Simulation summary

| Compound | Space group | Case | Method | Remark | Result |
|---|---|---|---|---|---|
| dried amorphous SiO2 surface with strained, exposed Si and a free OH density of 1.4 nm⁻² | - | surface Si atom (bonded to 5 O; 2.0 Å below the adsorbate-free surface's top heavy atom) beside reacted CO2 (inserted into a surface Si-O bond), coverage 0.69 per nm² | HSE06 ΔSCF on r2SCAN+rVV10 geometries | its lab check passed, but had no case like this; one small patch, and a learned potential made the glass; the surface is metastable, as it has a lower form; other products may be lower | binding energy Eb of the silicon 2p3/2 level with respect to the vacuum level of the surface without adsorbates (calibrated to one measured line) 109.65 eV; Si 2p3/2 core-level shift with respect to the substrate line 0.80 eV |
| thermal ALD of NiSi on Ni/Si-terminated NiSi(111) from Ni(iPr-amd)2, then Si2H6 | - | doses: 10 Pa for 2 s then 100 Pa for 10 s, with 5 s purges, iPr-amd: N,N'-diisopropylacetamidinate | a mean-field microkinetic model on optB88-vdW//rev-vdW-DF2 (worse than guessing on published processes) | this model missed its lab check; growth from the precursor alone may be false; the precursor already loosens a ligand as it lands; the model has no sink for the precursor's carbon, so any that stays limits growth; no growth of NiSi, with solid SiC favoured; that may be false, as this functional puts deposition too far uphill | net number of Ni atoms deposited per unit area per cycle at 300 °C 0.00 atoms/nm²; net number of Si atoms deposited per unit area per cycle at 300 °C 0.00 atoms/nm² |
| an isolated pair of neutral Ar and Lu atoms | - | lowest electronic state found, relative to the separate atoms | scalar-relativistic MP2 | not checked against measurements | interaction energy at a separation of 2.8 Å 0.343 eV |
| GaN (wurtzite) | - | (0001) film at +3% biaxial strain, uniform polarization reversal through the layered hexagonal structure | PBEsol | the same calculation in r2SCAN+rVV10 missed its lab check; real films switch at far lower fields | intrinsic coercive field for forward switching, from the steepest slope of the energy path 33.3 MV/cm; theoretical intrinsic coercivity from the steepest slope of the polarization-reversal path, backward 33.3 MV/cm |
| aqueous [Mn(NH3)4(H2O)2]²⁺ | - | octahedral, sextet | ωB97M-V/SMD//B3LYP-D4 with no outer waters | - | HOMO energy -8.680 eV; E_LUMO (possibly a diffuse state) 0.507 eV; ΔE_solv (continuum model) -800.7 kJ mol⁻¹; dipole moment relative to the centre of mass 2.85 D |
| 4H-SiC | - | H interstitial paired with a H interstitial, 4H polytype, charge 0, C3v symmetry, local vibrational mode: the highest of 3, mainly a stretch of H-H | r2SCAN | - | deuterium isotope shift of the vibrational frequency in the harmonic approximation (both defect H atoms replaced by D) -1193.4 cm-1; ratio of harmonic wavenumbers before and after replacing both H atoms in the defect with deuterium 1.414 |
| initially bare amorphous InGaZnO4, after adsorbing 7.7 HBr per nm² | - | 1.16 nm² cell | r2SCAN+rVV10 | a rebuilt layer, which a real surface needn't reach; from a provisional projection; one patch of a glass that a learned potential made | average ICOHP of the H-O bonds for added H coordinated to 1 O -9.14 eV; average H–O ICOBI of added H atoms coordinated to 1 O 0.75 |
| lone zirconium (Zr) atom on free-standing monolayer h-BN with a six-atom vacancy (one ring) singly H-terminated at each of 6 rim atoms | - | - | RPBE on r2SCAN+rVV10 geometries | the same calculation in r2SCAN+rVV10 missed its lab check | binding energy at the most stable site, relative to the free atom (positive = bound) 0.90 eV; transition-state energy relative to the isolated atom, for passage through the sheet -0.70 eV; energy at the most stable site relative to an adatom on the pristine sheet -0.44 eV; saddle-point energy for permeation through the sheet, relative to an adatom on the pristine sheet -0.23 eV |
| amorphous InGaZnO_x (In/Ga/Zn molar ratio 5/1/6) | - | O atom (bonded to 1 In and 3 Zn; 3.71 Å from the defect) at an O vacancy (charge 0; the missing O was bonded to 3 In; nearest metals In at 1.3 Å, In at 2.2 Å, In at 3.0 Å, Zn at 3.3 Å and In at 3.3 Å) | LAK on r2SCAN geometries | such values missed their lab check; a learned potential made the glass; includes a lasting rearrangement of the glass | ¹⁷O quadrupolar coupling constant C_Q -1.30 MHz |
| TiO2:La,F (rutile, 2 La_Ti + 2 F_O in 8 f.u.) | - | lowest arrangement found, stress-free, space group P1 | r2SCAN+rVV10 | not checked against measurements; the rutile cell is partly reconstructed | effective coordination number (ECN) of lanthanum 5.7; maximum displacement of lanthanum atoms from their ideal sites 0.87 angstrom; maximum displacement of oxygen atoms from their ideal sites 0.74 angstrom; maximum displacement of fluorine atoms from their ideal sites 0.42 angstrom |
| gaseous MoCl2(CO)2⁺ | - | doublet, cation of: dicarbonyldichloromolybdenum | r2SCAN-D4//ωB97X-D3(BJ) | - | ΔE_elec (quartet − doublet) 0.58 eV |
| polar orthorhombic (Pca21) HfO2 with Al on 3.12% of the cation sites and Ta on 3.12% of the cation sites | - | stress-free, one quasi-random Hf30AlTaO64 cell, uniform polarization reversal with the polar and spacer layers swapping roles | r2SCAN+rVV10 | - | volume per cation site at the transition state 34.81 Å3; calculated band gap Eg (at the transition state) 4.63 eV |
| aqueous conversion of [Cu(C6H6O7)(H2O)3] (octahedral, doublet, ligand bound by 1 alcohol OH and 2 carboxyl O, protonated at carboxyl O and coordinated alcohol O) to [Cu(C6H6O7)(H2O)2] (square pyramidal, doublet, ligand bound by 1 alcohol OH and 2 carboxyl O, protonated at carboxyl O and coordinated alcohol O) | - | balanced by liquid water; ligand, in any protonation state: citrate | ωB97M-V/SMD//B3LYP-D4 with 12 explicit outer waters and a learned potential's vibrations | not checked against measurements; unsure by about 10 kJ/mol | change in standard Gibbs free energy at 25 °C 3.0 kJ mol⁻¹ |
| cubic BN | #216 | Cu interstitial, charge -1, no free-carrier scattering, 1e20 defects/cm³, 300 K, relaxation-time approximation | PBEsol (partly with r2SCAN force constants) + T-matrix and Boltzmann transport | the same calculation in r2SCAN missed its lab check on dopants that give free carriers; the defect's scattering is probably a little low; from a small supercell, whose images affect the defect strongly | frequency below which phonons carry 50% of the heat 9.6 THz; cutoff phonon mean free path for 50% accumulation of κ_lat 80 nm |
| O in place of one Ni atom 1.4 Å below the Al-terminated NiAl(100) surface | - | O relaxes off the site | RPBE on rescaled rev-vdW-DF2 geometries | the same calculation in rev-vdW-DF2 missed its lab check on pure metals | segregation energy ΔE_seg referenced to a like site 4.3 Å beneath the surface (negative values favour this site) -2.24 eV |
| wurtzite-type ZnO with beryllium substituted on 25% of the cation sites | - | stress-free, one quasi-random Zn36Be12O48 cell, single domain | r2SCAN | not checked against measurements | piezoelectric coefficient e31 -0.56 C/m²; piezoelectric coefficient e15 -0.41 C/m²; effective thin-film piezoelectric coefficient e31,f -1.02 C/m² |
| adsorbate-free Si(001)-(2×1) | - | reaction GeH4(g) → GeH3* + H* (dissociative adsorption) at neighbouring atoms of two dimers in one row (bare Ge and bare Ge), 2.36 nm² cell | RPBE//r2SCAN+rVV10 | not checked against measurements; a state with two lone dangling bonds may have a lower, spin-polarized form | energy of reaction, from isolated reactants to product -0.78 eV |
| free pair of neutral vanadium and platinum atoms | - | lowest electronic state found, head-on collision, by centre-of-mass energy | scalar-relativistic MP2 | not checked against measurements; lacks spin-orbit coupling, which matters here | r_min(E = 30 eV) 1.283 angstrom; r_min(E = 100 eV) 1.065 angstrom |
| amorphous InGaZnO_x (In/Ga/Zn molar ratio 2/2/1) | - | Ga atom (bonded to 4 O at 1.81 to 1.89 Å), defect-free, quenched sample 4 | r2SCAN | such values missed their lab check; a learned potential made the glass | ⁷¹Ga QCC (C_Q) 18.7 MHz; electric field gradient asymmetry parameter 0.83 |
| *CH3CH(CH3)NC + *O → *CH3CH(CH2)NC + *OH on Ni(111) | - | - | r2SCAN+rVV10//rev-vdW-DF2 | the same calculation in rev-vdW-DF2 missed its lab check | activation energy Ea (reference: reactants adsorbed separately) 1.40 eV |
| Mo | Im-3m | interstitial Cl, another low site, Cl next to 6 Mo, 1.58 Å from the nearest ideal Mo site | r2SCAN | - | q_Bader(Cl) -1.04 e; chlorine atomic volume V from Bader partitioning 12.5 Å3 |
| gaseous WF5(NCO)⁺ | - | doublet, cation of: pentafluoro(isocyanato)tungsten | ωB97X-D3(BJ) | - | highest F Hirshfeld spin population 0.02; Hirshfeld spin population on the isocyanato ligand 0.96 |
| single Cu atom adsorbed on Ru(0001) at a biaxial strain of −3% | - | - | transition-state theory on PBEsol with r2SCAN+rVV10's prefactor | not checked against measurements | per-path rate constant for hopping in the lowest-barrier direction at 25 °C 2.9e+10 s⁻¹; per-path rate constant for hopping in the lowest-barrier direction at 100 °C 6.6e+10 s⁻¹ |
| single Ir atom on freestanding GaSe monolayer with one Se vacancy in the top Se layer | - | where it lands from above, in a periodic sheet of 63 atoms | r2SCAN+rVV10 | - | highest occupied level relative to vacuum on the atom side -6.01 eV; E_LUMO vs. vacuum level on the side with the atom -5.37 eV |
| amorphous oxide of In and Ga in the atomic ratio 3:1 | - | hydroxyl's O at an O vacancy holding two H (charge +2) | HSE06 ΔSCF on r2SCAN geometries | a learned potential made the glass; some sites include a lasting rearrangement of the glass | 1σ of the O 1s CLS (N = 4 sites) 0.48 eV |
| hexagonal BaIr2In9 | #191 | r2SCAN structure | HSE06 + Boltzmann transport with a constant mean free path | not checked against measurements | orbital MR (B ⊥ I, Bλ = 100 T nm, three-axis average) 1.1 %; orbital MR (B ⊥ I, Bλ = 1000 T nm, three-axis average) 40 %; ordinary (orbital) longitudinal magnetoresistance averaged over three axes at a field–mean-free-path product of 100 T nm 0.49 %; ordinary (orbital) longitudinal magnetoresistance averaged over three axes at a field–mean-free-path product of 1000 T nm 16 % |
| substrate-free ZrO2 film with a thickness of 6 cation layers, cut parallel to the (001) plane of the polar Pca21 crystal | - | polar axis c, with 3 H2O taken up on each face and 1 × (H⁺ taken off on the positive face and H⁺ added on the negative face) per 27 Å² cell | PBEsol on r2SCAN+rVV10 geometries | not checked against measurements; rough, as the bare film leaves this phase | E_ads(H2O) per cell vs. the bare slab (negative = favourable) -7.340 eV |
| vacant O site at the 180° domain wall lying in the (010) plane of the polar o-phase (Pca2₁) of Hf0.5Zr0.5O2 | - | with the tetragonal pattern reversed and the polar layers in register, which is locally Pbca, cations ordered in planes that alternate along c, charge +1, defect at (0.25, 0.25, 0.25) of the non-polar parent's cell, 4-fold O site, one defect per 53 Å² of wall | LDA on r2SCAN+rVV10 geometries | not checked against measurements; uncorrected for its images' field, which can attract the wall | energy of attraction between the defect and the domain wall (negative if they repel) -0.001 eV; abs(E_domain 1 − E_domain 2) of the defect 0.022 eV |
| Cl-doped monolayer MoS2, Cl substituting for S at 1.4 nm⁻² | - | 1.40 nm² cell | r2SCAN+rVV10 | - | vacuum-referenced valence-band maximum (VBM) of the slab -4.69 eV; conduction band minimum of the slab relative to vacuum -4.35 eV |
| gaseous Ni(O2CH)2 | - | name: bis(formato)nickel | ωB97M-V//ωB97X-D3(BJ) | not checked against measurements; a ground state's spin is unsure | vertical IP 10.87 eV; adiabatic ionization energy (AIE) 9.89 eV; EA_vert 1.10 eV; EA_ad 1.94 eV |
| an extra Mo atom in amorphous Nb2O5 | - | charge 0, mean over cells' lowest sites | r2SCAN+rVV10 on r2SCAN geometries | not checked against measurements; a learned potential made the glass | solution energy relative to bulk Mo 0.59 eV; solution energy relative to an isolated Mo atom -5.39 eV |
| a-Ga-Zn-O (Ga:Zn = 1:5) containing an H_i defect | - | 150-atom sample no. 5 | HSE06 (relaxed in HSE06) + transition-state theory with r2SCAN prefactors | a learned potential made the glass; the activation energy is too high, to judge by measurements | common logarithm of the defect's diffusion coefficient in cm² s⁻¹, charge state +1, 100 °C -18.2; common logarithm of the defect's diffusion coefficient in cm² s⁻¹, charge state +1, 200 °C -14.3; common logarithm of the defect's diffusion coefficient in cm² s⁻¹, charge state +1, 300 °C -11.8; common logarithm of the defect's diffusion coefficient in cm² s⁻¹, charge state +1, 400 °C -10.1 |